Calculated properties

triclinic MnNaPO5 (space group No. 2) / DFT-PBEsol (remark: doubtful) / hole mass (harmonic mean over directions): 1.332 m_e
Fe2CoNi (space group P4/mmm), -1.5% biaxial strain in the (110) plane / DFT (LDA) / magnetic moment: 1.96 μB/atom
Pt3TiTeSe7 (space group Cm), +1.6% biaxial strain in the (001) plane / rev-vdW-DF2 / density of states within about 0.4 eV of the Fermi level: 0.302 states/eV per atom / energy relative to the unstrained cell: 2.377 meV/atom / mean in-plane stress, positive in tension: 1.131 GPa
TiPtSn (space group P63/mmc) / WC / density of states within about 0.2 eV of the Fermi level: 0.861 states/eV per atom